Simulation summary

At the RPBE level, L10 TiGa (space group P4/mmm) (remark: not checked against measurements) shows a Fermi surface area summed over both spins of 31.1 Å⁻², a mean Fermi velocity of 4.62 ×10⁵ m/s and a density of states at the Fermi level of 0.724 states/(eV atom).
At the r2SCAN level, Rh (remark: not checked against measurements) shows a Fermi surface area summed over both spins of 94.8 Å⁻², a mean Fermi velocity of 7.03 ×10⁵ m/s and a density of states at the Fermi level of 1.22 states/(eV atom).
According to r²SCAN + SOC, NiAs-type PtBi (space group P63/mmc) (remark: not checked against measurements) has a Fermi surface area summed over both spins of 28.1 Å⁻², a mean Fermi velocity of 9.16 ×10⁵ m/s and a density of states at the Fermi level of 0.455 states/(eV atom).
At the r²SCAN + SOC level, L12 Ag3Mg (remark: not checked against measurements) shows a Fermi surface area summed over both spins of 35.4 Å⁻², a mean Fermi velocity of 14.0 ×10⁵ m/s and a density of states at the Fermi level of 0.278 states/(eV atom).
At the r²SCAN + SOC level, L12 AlZr3 (remark: not checked against measurements) shows a Fermi surface area summed over both spins of 20.9 Å⁻², a mean Fermi velocity of 4.15 ×10⁵ m/s and a density of states at the Fermi level of 0.676 states/(eV atom).
According to r2SCAN, L12 Rh3V (remark: not checked against measurements) has a Fermi surface area summed over both spins of 33.0 Å⁻², a mean Fermi velocity of 6.06 ×10⁵ m/s and a density of states at the Fermi level of 0.516 states/(eV atom).
According to TASK, alpha-MoSi2 (remark: not checked against measurements) has a Fermi surface area summed over both spins of 5.00 Å⁻², a mean Fermi velocity of 6.84 ×10⁵ m/s and a density of states at the Fermi level of 0.0619 states/(eV atom).
According to TASK, CrB-type CaSi (remark: not checked against measurements) has a Fermi surface area summed over both spins of 7.91 Å⁻², a mean Fermi velocity of 5.00 ×10⁵ m/s and a density of states at the Fermi level of 0.272 states/(eV atom).